Simulation summary

Formula; Space group; Theory; Resistivity of a square wire of width 8 nm at 300 K [μΩ·cm]
Y3RhO; Pnma; DFT-PBEsol; 182.7